{"compound": "HfZr2VN4", "space_group": "C2", "system": "no spin", "method": "r²SCAN", "computed bandgap [eV]": 0.00}
{"compound": "C5FeO5", "space_group": "C2/c", "method": "MGGAC", "remark": "doubtful", "direction-averaged hole mass mh (harmonic mean) [mₑ]": 6.495}
{"compound": "HfAgSi2", "space_group": "P4/nmm", "system": "on the lattice of HfCuSi2", "method": "BLYP", "average DOS within approximately ±0.2 eV of the Fermi level [states/eV per atom]": 0.392}
{"compound": "TaW3Si8", "space_group": "C2/m", "method": "r²SCAN", "computed bandgap [eV]": 0.00}